First-principles data

W2CoB2 (Immm), r2SCAN structure, axes a < b < c | r2SCAN + Boltzmann transport with a constant relaxation time (remark: this method missed its lab check on Hall coefficients for a constant mean free path; the mean Hall coefficient's sign depends on the scattering that is assumed) | normal Hall coefficient at 295 K (low field along a, negative for n-type conduction): 0.124 ×10⁻¹⁰ m³/C | weak-field ordinary Hall coefficient at 295 K with the magnetic field along the b axis: -1.45 ×10⁻¹⁰ m³/C | low-field ordinary Hall coefficient RH at 295 K for B ∥ c: 1.02 ×10⁻¹⁰ m³/C | ordinary ⟨RH⟩ (295 K, B → 0, orientation average): -0.103 ×10⁻¹⁰ m³/C
α′-Ag3In (Pm-3m) | PBEsol + Boltzmann transport with electron-phonon scattering (remark: the same calculation in r2SCAN missed its lab check on Hall coefficients for a constant mean free path; may not be converged) | ordinary low-field Hall coefficient RH at 295 K (negative for electrons): -0.099 ×10⁻¹⁰ m³/C | phonon-limited Hall mobility μH at 295 K: 2.0 cm² V⁻¹ s⁻¹
tetragonal LaAuAl3 (I4mm), r2SCAN structure | PBEsol + Boltzmann transport with a constant relaxation time (remark: the same calculation in r2SCAN missed its lab check on Hall coefficients for a constant mean free path) | normal Hall coefficient at 295 K (low field along a, negative for n-type conduction): 1.34 ×10⁻¹⁰ m³/C | low-field ordinary Hall coefficient RH at 295 K for B ∥ c: 0.762 ×10⁻¹⁰ m³/C | ordinary ⟨RH⟩ (295 K, B → 0, orientation average): 1.15 ×10⁻¹⁰ m³/C
cubic Ti4P3 (I-43d), r2SCAN structure | PBEsol + Boltzmann transport with a constant mean free path (remark: the same calculation in r2SCAN missed its lab check) | ordinary low-field Hall coefficient RH at 295 K (negative for electrons): -3.40 ×10⁻¹⁰ m³/C
Hf2Ni3Si4 (Cmce), r2SCAN structure, axes a < c < b | PBEsol + Boltzmann transport with a constant mean free path (remark: the same calculation in r2SCAN missed its lab check; a component's sign depends on the scattering that is assumed; so anisotropic that a polycrystal's value can lie far from the mean) | normal Hall coefficient at 295 K (low field along a, negative for n-type conduction): 7.00 ×10⁻¹⁰ m³/C | weak-field ordinary Hall coefficient at 295 K with the magnetic field along the b axis: 2.06 ×10⁻¹⁰ m³/C | low-field ordinary Hall coefficient RH at 295 K for B ∥ c: -1.69 ×10⁻¹⁰ m³/C | ordinary ⟨RH⟩ (295 K, B → 0, orientation average): 2.46 ×10⁻¹⁰ m³/C
LiCo6Ge6 (P6/mmm), r2SCAN structure | r2SCAN with spin–orbit coupling + Boltzmann transport with a constant mean free path (remark: the same calculation in r2SCAN missed its lab check; the mean Hall coefficient's sign depends on the scattering that is assumed; so anisotropic that a polycrystal's value can lie far from the mean) | normal Hall coefficient at 295 K (low field along a, negative for n-type conduction): 0.512 ×10⁻¹⁰ m³/C | low-field ordinary Hall coefficient RH at 295 K for B ∥ c: 2.71 ×10⁻¹⁰ m³/C | ordinary ⟨RH⟩ (295 K, B → 0, orientation average): 1.24 ×10⁻¹⁰ m³/C
rubidium-intercalated graphite (RbC8), r2SCAN structure, axes a < b < c | r2SCAN with spin–orbit coupling + Boltzmann transport with a constant relaxation time (remark: the same calculation in r2SCAN missed its lab check on Hall coefficients for a constant mean free path; so anisotropic that a polycrystal's value can lie far from the mean) | normal Hall coefficient at 295 K (low field along a, negative for n-type conduction): -7.13 ×10⁻¹⁰ m³/C | weak-field ordinary Hall coefficient at 295 K with the magnetic field along the b axis: 3.57 ×10⁻¹⁰ m³/C | low-field ordinary Hall coefficient RH at 295 K for B ∥ c: 2.70 ×10⁻¹⁰ m³/C | ordinary ⟨RH⟩ (295 K, B → 0, orientation average): -0.288 ×10⁻¹⁰ m³/C
L11 PtCu (R-3m), r2SCAN structure | LAK + Boltzmann transport with a constant mean free path (remark: the same calculation in r2SCAN missed its lab check; the mean Hall coefficient's sign depends on the scattering that is assumed; so anisotropic that a polycrystal's value can lie far from the mean) | normal Hall coefficient at 295 K (low field along a, negative for n-type conduction): -0.463 ×10⁻¹⁰ m³/C | low-field ordinary Hall coefficient RH at 295 K for B ∥ c: 0.658 ×10⁻¹⁰ m³/C | ordinary ⟨RH⟩ (295 K, B → 0, orientation average): -0.089 ×10⁻¹⁰ m³/C